Calculated properties

1. a-InGaO (In:Ga = 3:1), O atom (neighbours In at 2.09 Å (which has 6 O), In at 2.09 Å (6 O), In at 2.19 Å (6 O); 2.58 Å from the defect) at interstitial H (charge -1; as H on metal; nearest metals Ga at 1.5 Å, In at 2.3 Å, In at 2.5 Å, In at 3.3 Å and Ga at 3.4 Å): HSE06 on r2SCAN geometries (remark: such values missed their lab check; a learned potential made the glass; usually not the lowest form at this charge; includes a lasting rearrangement of the glass) ¹⁷O C_Q 4.01 MHz, quadrupolar asymmetry parameter η_Q 0.15
2. bare Cu(111), reaction Ru(tmm)(CO)3 → Ru(tmm)(CO)2* + CO* (Ru(tmm)(CO)3 = tricarbonyl(trimethylenemethane)ruthenium) at a full inhibitor layer of ethanethiol (bound by EtSH → C2H5S* + ½ H2; 6.1 per nm²), less one molecule per cell,, 1.48 nm² cell: rev-vdW-DF2//r2SCAN+rVV10 (remark: not checked against measurements; a surface atom is drawn up, over an unknown barrier; from a constrained structure, not a true saddle) saddle-point energy relative to the isolated reactants 1.10 eV, activation energy from the adsorbed state 1.54 eV, inhibitor-induced shift in transition-state energy (inhibited minus uninhibited surface, each at its best site) 1.17 eV
3. dysprosium-doped zinc blende AlN, 33.3 at.% on the cation sublattice, fully relaxed Al₃₂Dy₁₆N₄₈ supercell, one special quasi-random structure: r2SCAN (remark: not checked against measurements) cell parameter a 4.660 Å
4. second intermediate in the cleavage of the Ge–O bond of the GeO₂ cluster model Ge(OH)₃-OGe(OH)₃ by H₂PO₄⁻ in aqueous solution, 3 further explicit waters, etchant at 1 mol/L, associative path; at this point: adduct: ωB97M-V/SMD//B3LYP-D4 Ge–O(leaving group) Wiberg bond index 0.30, intrinsic atomic orbital (IAO) charge on the Ge center 1.74 e, charge of the departing O atom in the intrinsic atomic orbital basis -0.81 e
5. [Fe(C₄H₅O₆)(H₂O)₄]2+ = [Fe(C₄H₄O₆)(H₂O)₄]+ + H+ (aqueous), ligand, in any protonation state: L-tartrate: PBE0-D3(BJ)/SMD//B3LYP-D4 with no outer waters and a literature proton hydration energy (remark: the same calculation in ωB97M-V/SMD missed its lab check; the method's mean absolute error on like measurements is 4.1 log units) pKa (25 °C) -5.6
6. ordinary-density a-SiO₂ constructed with a bond-switching algorithm, one N2 molecule, transition state at a single cell's bottleneck: centre to nearest atom of the empty glass 2.32 Å, ring composition 7 Si and 7 O, shortest guest–glass separation N···O 2.53 Å: r2SCAN+rVV10 (remark: the glass is a bond-switching model) harmonic wavenumber ν̃ of the highest-frequency guest mode in a rigid glass matrix 2470 cm⁻¹, 2nd highest harmonic vibrational wavenumber of the guest in the rigid glass 320 cm⁻¹, harmonic vibrational frequency of the guest's 3rd highest mode with the glass atoms frozen 300 cm⁻¹, ω_harm of the guest (4th highest mode, fixed host) 180 cm⁻¹, ω_harm of the guest (5th highest mode, fixed host) 150 cm⁻¹
7. Si(100)-2×1 with the dangling bond of every dimer atom saturated by one F, etch step F2(g) → F (on a further Si) + F (on a further Si and its neighbour Si), with the surface's Si-Si parted (the first reaction of F2 near the C-Si dimer bond of (*Si)2(*SiF)CF; C in place of the reacting Si atom), A_cell = 1.18 nm²: rev-vdW-DF2//r2SCAN+rVV10 (remark: not checked against measurements) adsorption energy E_ads before reaction (negative = exothermic) -0.17 eV, energy change on forming the product from the separated reactants -5.81 eV
8. arsenic incorporated at one Al lattice site 5.4 Å beneath the Al₃Ti(110) surface (Al-terminated): r2SCAN+rVV10 on rescaled rev-vdW-DF2 geometries (remark: the same calculation in rev-vdW-DF2 missed its lab check on pure metals) substitution energy of As for Al (As referenced to gas-phase AsH₃ minus 3/2 H₂, Al to solid Al) -0.84 eV
9. the aqueous cleavage of the Si-N bond of Si(OH)3-N(SiH3)2 (a cluster model of silicon nitride) by HF, 3 further explicit waters, etchant at 1 mol/L, associative path: r2SCAN-D4/SMD//B3LYP-D4 (remark: this method missed its lab check) G(product complex) − G(separated reactants) at 25 °C -30.8 kJ mol⁻¹
10. clean Ru(0001) versus NH₂/NH₃-terminated AlN(0001) (3:1 ratio, all topmost Al atoms capped), initial uptake of bis(ethylcyclopentadienyl)ruthenium with no inhibitor, 10 Pa precursor partial pressure: transition-state theory on rev-vdW-DF2//r2SCAN+rVV10 (no better than guessing on published processes) (remark: this method missed its lab check on sticking probabilities; first steps on ideal surfaces, not a film's selectivity; this approach missed its lab check on selectivity; uptake on AlN may be too low; uptake on Ru(0001) may be too high) log10 of the ratio of the uptake rate on Ru(0001) to that on AlN at 150 °C 37.0, log10 of the ratio of the uptake rate on Ru(0001) to that on AlN at 250 °C 30.8, log10 of the ratio of the uptake rate on Ru(0001) to that on AlN at 350 °C 26.5
11. wurtzite AlN with Ca on 16.7% of the cation sites and Ge on 16.7% of the cation sites, stress-free, one quasi-random Al32Ca8Ge8N48 cell: r2SCAN static dielectric constant perpendicular to c at fixed strain 9.23, κ_33 (static, fixed strain) 10.57
12. atomic Ir adsorbed on Ir(211): RPBE//rev-vdW-DF2 (remark: the same calculation in rev-vdW-DF2 missed its lab check) formation energy against Ir(s) 0.47 eV